Formula; Symmetry; System; Functional; E_vac − E_CBM [eV]
InGaBSb3; Imm2; (100) surface, 4.1 Å film; r2SCAN meta-GGA; 3.9